PBEsol run on ReGaSi (space group P4/nmm, tetragonal), (110) facet, t_film = 9.0 Å (remark: doubtful) finished: work function φ = 4.49 eV
r2SCAN run on BaIr4Ge6 (space group I-42m, tetragonal), (001) facet, t_film = 4.5 Å finished: work function φ = 4.85 eV
HSEsol run on Sc5Co4Ga (space group P4/mmm, tetragonal), (110) facet, t_film = 8.8 Å finished: work function φ = 4.02 eV
MS-PBEl run on Hf2TlC (space group P63/mmc, hexagonal), (10-10) facet, t_film = 14.3 Å finished: work function φ = 3.53 eV
HSE06 run on Zr4N3 (space group I4/mmm, tetragonal), (100) facet, t_film = 9.1 Å finished: work function φ = 2.62 eV
PBEsol run on FeB2, thin film exposing the (10-10) face, with a thickness of about 10 Å finished: work function φ = 4.67 eV
r2SCAN run on Hf4CoAg (space group P4/mmm, tetragonal), (110) facet, t_film = 8.9 Å (remark: doubtful) finished: work function φ = 3.97 eV
PBEsol+SOC run on LiUN2 (space group I41/amd), (001) surface, 13.8 Å film (remark: doubtful) finished: work function φ = 1.95 eV
PBEsol run on K2Pd2CoS4 (space group Fmmm, orthorhombic), (110) facet, t_film = 7.9 Å finished: work function φ = 4.30 eV
PBEsol run on Sr2Pt2Sn (space group C2/c), (100) surface, 9.8 Å film finished: work function φ = 2.78 eV
SG4 run on LaIrSn (space group P-62m), (10-10) surface, 12.9 Å film finished: work function φ = 2.69 eV
r2SCAN+rVV10 run on CoNi2Te2 (space group Ibam, orthorhombic), (010) facet, t_film = 20.7 Å finished: work function φ = 4.44 eV
r2SCAN run on In5Sn2 (space group C2/m, monoclinic), (001) facet, t_film = 14.7 Å finished: work function φ = 4.13 eV
v2-sregTM run on Cr3CN (space group Cmcm, orthorhombic), (110) facet, t_film = 10.5 Å finished: work function φ = 4.21 eV
GAM run on NiAuSn4 (space group P21/c, monoclinic), (001) facet, t_film = 13.2 Å finished: work function φ = 4.12 eV
r2SCAN run on BaAg3In, thin film exposing the (100) face, around 8 angstroms thick, outermost silver swapped out for gold finished: work function φ = 3.57 eV
r2SCAN run on Rh4NiIn5 (space group P4/mmm, tetragonal), (110) facet, t_film = 8.8 Å finished: work function φ = 4.56 eV
PBEsol run on MoRu2Al, thin film exposing the (110) face, around 8 angstroms thick, outermost ruthenium swapped out for copper finished: work function φ = 4.50 eV
HSE06 run on Ag4In (space group R-3m), (10-11) surface, 10.3 Å film finished: work function φ = 3.94 eV
HSE06 run on BaPdZn2 (space group R3m), (11-20) surface, 6.6 Å film finished: work function φ = 2.85 eV
HSE03 run on Ta8Pt (space group Fmmm), (001) surface, 6.8 Å film finished: work function φ = 4.82 eV
BEEF-vdW run on Sr2PdCuAs4, thin film exposing the (110) face, roughly 8 angstroms thick, using the ordered phase's crystallographic axes, outermost palladium atoms replaced by cobalt finished: work function φ = 3.94 eV
r2SCAN run on HfNb2Sn (space group P21/m, monoclinic), (100) facet, t_film = 12.7 Å finished: work function φ = 3.84 eV
r2SCAN+D3(BJ) run on SrCa2Cu9 (space group C2/m, monoclinic), (100) facet, t_film = 8.4 Å finished: work function φ = 3.25 eV
r2SCAN+rVV10 run on CoPt3 (space group R-3m, rhombohedral), (11-20) facet, t_film = 8.2 Å finished: work function φ = 4.98 eV
HSE03 run on NbPtGe (space group P21/m), (010) surface, 3.9 Å film finished: work function φ = 4.54 eV
vdW-DF2 run on Co3PtCu3 (space group R3m, rhombohedral), (11-20) facet, t_film = 3.8 Å finished: work function φ = 5.06 eV
r2SCAN run on CoNi3Cu2, thin film exposing the (0001) face, around 12 angstroms thick, outermost nickel swapped out for platinum finished: work function φ = 5.49 eV
r2SCAN run on ScSbSe, thin film exposing the (110) face, roughly 11 angstroms thick, using the ordered phase's crystallographic axes, outermost scandium atoms replaced by aluminum finished: work function φ = 3.83 eV
r2SCAN run on Hf2ZrNbN4 (space group I-4m2), (100) surface, 6.7 Å film finished: work function φ = 2.18 eV
HSE06 run on TiNiCu2 (space group P4/nmm, tetragonal), (101) facet, t_film = 8.8 Å finished: work function φ = 4.49 eV
r2SCAN+SOC run on UBN (space group Cmcm, orthorhombic), (100) facet, t_film = 3.5 Å finished: work function φ = 3.22 eV